Q: What does PBEsol+DMFT give for CrFeCo4Al2 (space group R-3m)?
A: The max. long-lived d moment (PM state) is 2.524 Bohr magnetons and the largest instantaneous d-electron local moment is 2.921 Bohr magnetons.

Task: estimate the PBEsol+DMFT result for Co3Ni4 (space group #139) (+1.6% strain applied along the [001] axis).
Answer: max. long-lived d moment (PM state) 1.037 Bohr magnetons, largest instantaneous d-electron local moment 1.660 Bohr magnetons and quasiparticle mass enhancement 2.339

Task: estimate the PBEsol+DMFT result for FeIr4Zn2Sn (space group #123).
Answer: max. long-lived d moment (PM state) 2.907 Bohr magnetons and largest instantaneous d-electron local moment 3.052 Bohr magnetons

Q: What does PBEsol+DMFT give for Ru3Ni (space group #194) (at a pressure of 8 GPa)?
A: The max. long-lived d moment (PM state) is 0.148 Bohr magnetons, the largest instantaneous d-electron local moment is 1.573 Bohr magnetons and the quasiparticle mass enhancement is 1.298.

Q: What does PBEsol+DMFT give for TiRe2S4Se2 (space group #156) (at a pressure of 4 GPa)?
A: The max. long-lived d moment (PM state) is 0.106 Bohr magnetons, the largest instantaneous d-electron local moment is 1.511 Bohr magnetons and the quasiparticle mass enhancement is 1.020.

Q: What does PBEsol+DMFT give for In4Co (space group #72) (constrained to the Mg4Co lattice)?
A: The max. long-lived d moment (PM state) is 0.311 Bohr magnetons, the largest instantaneous d-electron local moment is 1.385 Bohr magnetons and the quasiparticle mass enhancement is 1.360.

Q: What does PBEsol+DMFT give for ScNiBi2 (space group P4/nmm)?
A: The max. long-lived d moment (PM state) is 0.060 Bohr magnetons, the largest instantaneous d-electron local moment is 0.938 Bohr magnetons and the quasiparticle mass enhancement is 1.118.

Q: What does PBEsol+DMFT give for Nb2CSb MAX phase (space group #194)?
A: The max. long-lived d moment (PM state) is 0.032 Bohr magnetons, the largest instantaneous d-electron local moment is 1.703 Bohr magnetons and the quasiparticle mass enhancement is 1.081.

Q: What does PBEsol+DMFT give for TiMnCo6 (space group #123)?
A: The max. long-lived d moment (PM state) is 2.842 Bohr magnetons and the largest instantaneous d-electron local moment is 3.248 Bohr magnetons.

Task: estimate the PBEsol+DMFT result for BaFeGeO6 (space group #149) (constrained to the BaRuGeO6 lattice).
Answer: max. long-lived d moment (PM state) 2.270 Bohr magnetons and largest instantaneous d-electron local moment 2.736 Bohr magnetons

Q: What does PBEsol+DMFT give for Pd2PtNi9 (space group #123)?
A: The max. long-lived d moment (PM state) is 0.432 Bohr magnetons, the largest instantaneous d-electron local moment is 1.056 Bohr magnetons and the quasiparticle mass enhancement is 2.364.

Task: estimate the PBEsol+DMFT result for Rh2CoSi (space group #139).
Answer: max. long-lived d moment (PM state) 1.255 Bohr magnetons, largest instantaneous d-electron local moment 1.752 Bohr magnetons and quasiparticle mass enhancement 2.565

Q: What does PBEsol+DMFT give for Ca2Ti2As2OCl2 (space group #139) (+1.5% biaxial (001) strain at constant perpendicular cell length)?
A: The max. long-lived d moment (PM state) is 0.363 Bohr magnetons, the largest instantaneous d-electron local moment is 1.500 Bohr magnetons and the quasiparticle mass enhancement is 1.464.

Q: What does PBEsol+DMFT give for Ni3AuSe (space group Pm-3m)?
A: The max. long-lived d moment (PM state) is 0.369 Bohr magnetons, the largest instantaneous d-electron local moment is 0.976 Bohr magnetons and the quasiparticle mass enhancement is 2.317.

Task: estimate the PBEsol+DMFT result for ZrWCrC (space group #187).
Answer: max. long-lived d moment (PM state) 0.348 Bohr magnetons, largest instantaneous d-electron local moment 1.928 Bohr magnetons and quasiparticle mass enhancement 1.165

Task: estimate the PBEsol+DMFT result for ZrCo5 (space group #216) (-1.2% strain applied along the [111] axis).
Answer: max. long-lived d moment (PM state) 1.405 Bohr magnetons and largest instantaneous d-electron local moment 1.779 Bohr magnetons

Task: estimate the PBEsol+DMFT result for NbGeO4 (space group #82).
Answer: max. long-lived d moment (PM state) 0.555 Bohr magnetons and largest instantaneous d-electron local moment 1.466 Bohr magnetons

Q: What does PBEsol+DMFT give for MgBeMn2Te4 (space group #160) (remark: not the ground state)?
A: The max. long-lived d moment (PM state) is 4.812 Bohr magnetons and the largest instantaneous d-electron local moment is 4.831 Bohr magnetons.

Q: What does PBEsol+DMFT give for BaLaTi2O6 (space group #123) (at a pressure of 15 GPa)?
A: The max. long-lived d moment (PM state) is 0.165 Bohr magnetons, the largest instantaneous d-electron local moment is 1.260 Bohr magnetons and the quasiparticle mass enhancement is 1.320.

Task: estimate the PBEsol+DMFT result for NaVCoP2 (space group #119).
Answer: max. long-lived d moment (PM state) 0.633 Bohr magnetons, largest instantaneous d-electron local moment 1.958 Bohr magnetons and quasiparticle mass enhancement 1.624

Q: What does PBEsol+DMFT give for BaSrTiRuO6 (space group F-43m) (+4.5% uniaxial strain along [111])?
A: The max. long-lived d moment (PM state) is 1.588 Bohr magnetons and the largest instantaneous d-electron local moment is 2.011 Bohr magnetons.

Task: estimate the PBEsol+DMFT result for CoNi5 (space group #189) ((0001) biaxial strain, ε = -2%).
Answer: max. long-lived d moment (PM state) 1.207 Bohr magnetons, largest instantaneous d-electron local moment 1.726 Bohr magnetons and quasiparticle mass enhancement 2.374

Task: estimate the PBEsol+DMFT result for MgMoIr2 (space group #123).
Answer: max. long-lived d moment (PM state) 0.092 Bohr magnetons, largest instantaneous d-electron local moment 1.756 Bohr magnetons and quasiparticle mass enhancement 1.044

Q: What does PBEsol+DMFT give for V2MoO6 (space group #162) ((0001) biaxial strain, ε = +1.2%)?
A: The max. long-lived d moment (PM state) is 1.599 Bohr magnetons, the largest instantaneous d-electron local moment is 2.048 Bohr magnetons and the quasiparticle mass enhancement is 4.567.

Task: estimate the PBEsol+DMFT result for Y3FeIn5 (space group #189) (remark: not the ground state).
Answer: max. long-lived d moment (PM state) 2.005 Bohr magnetons and largest instantaneous d-electron local moment 2.376 Bohr magnetons

Task: estimate the PBEsol+DMFT result for FeRh4CuGa2 (space group P4/mmm).
Answer: max. long-lived d moment (PM state) 2.985 Bohr magnetons and largest instantaneous d-electron local moment 3.117 Bohr magnetons

Q: What does PBEsol+DMFT give for Fe4CoPd3 (space group #123)?
A: The max. long-lived d moment (PM state) is 2.730 Bohr magnetons and the largest instantaneous d-electron local moment is 2.890 Bohr magnetons.

Task: estimate the PBEsol+DMFT result for PbNbO3 (space group #221).
Answer: max. long-lived d moment (PM state) 0.198 Bohr magnetons, largest instantaneous d-electron local moment 1.490 Bohr magnetons and quasiparticle mass enhancement 1.199

Q: What does PBEsol+DMFT give for InNi4 (space group #71) (constrained to the PtNi4 lattice)?
A: The max. long-lived d moment (PM state) is 0.255 Bohr magnetons, the largest instantaneous d-electron local moment is 1.026 Bohr magnetons and the quasiparticle mass enhancement is 1.917.

Task: estimate the PBEsol+DMFT result for Nb2B3 (space group #63).
Answer: max. long-lived d moment (PM state) 0.090 Bohr magnetons, largest instantaneous d-electron local moment 1.683 Bohr magnetons and quasiparticle mass enhancement 1.063

Task: estimate the PBEsol+DMFT result for Fe3Ir4Si (space group #139) (remark: not the ground state).
Answer: max. long-lived d moment (PM state) 2.113 Bohr magnetons and largest instantaneous d-electron local moment 2.530 Bohr magnetons

Task: estimate the PBEsol+DMFT result for LiTiIrSn (space group F-43m).
Answer: max. long-lived d moment (PM state) 0.000 Bohr magnetons and largest instantaneous d-electron local moment 1.606 Bohr magnetons